First-principles data

| compound | space group | system | functional | ΔE relative to the I-4 ordered structure (100% unlike pairs) [meV/atom] |
|---|---|---|---|---|
| LiBGeS4 | I-4 | ordered, space group I-4, 78% unlike pairs | PBEsol | 33.56 |